formula	system	functional	remark	Cl-Sn distance at the transition state (a bond that the reaction forms) [Å]	H-F distance at the transition state (a bond that the reaction forms) [Å]	H-Cl distance at the transition state (a bond that the reaction breaks) [Å]	F-Sn distance at the transition state (a bond that the reaction breaks) [Å]	lower bound on the transition state's imaginary frequency [cm-1]
fluorinated rutile SnO2(110) (9.3 F/nm²)	ligand transfer F* + HCl → Cl* + HF, which hands Cl to a top Sn atom (originally bonded to 5 O and 1 F), surface unit cell of 1.29 nm²	r2SCAN+rVV10	sensitive to the slab's thickness	2.81	1.16	1.51	2.13	288